Formula	Case	Functional	Remark	Result
a-InGaZnO4 model prepared by cooling at 270 K/ps	Ga atom (bonded to 4 O; 3.67 Å from the defect) at interstitial H (charge -1; as a hydroxyl; nearest metals Ga at 2.4 Å, In at 2.6 Å, In at 2.6 Å, Zn at 3.0 Å and Ga at 3.2 Å)	LAK on r2SCAN geometries	such values missed their lab check; a learned potential made the glass; it may ionize in a larger cell; metals trap two of the electrons, and in HSE06 such forms are almost never as stable as charge +1; includes a lasting rearrangement of the glass	C_Q(⁷¹Ga) -10.0 MHz
amorphous Ga2O3	Ga atom (neighbours O at 1.89, 1.91, 2.03 and 2.06 Å; H at 1.52 Å; nearest metal Ga at 2.84 Å; 1.52 Å from the defect) at an O vacancy holding one H (charge -1; as H on metal; the missing O was bonded to 3 Ga; nearest metals Ga at 1.6 Å, Ga at 1.6 Å, Ga at 2.1 Å, Ga at 3.3 Å and Ga at 3.4 Å)	LAK on r2SCAN geometries	such values missed their lab check; a learned potential made the glass; metals trap two of the electrons, and in HSE06 such forms are almost never as stable as charge +1	C_Q(⁷¹Ga) -36.9 MHz; electric field gradient asymmetry parameter 0.19